{"formula": "PtAu", "sg": "P63/mmc", "xc": "RPA@r²SCAN", "energy relative to the CuPt type structure [meV/atom]": 7.15}
{"formula": "AgPd", "sg": "P-6m2", "xc": "EAM (force field)", "energy relative to the CuPt type structure [meV/atom]": 0.740}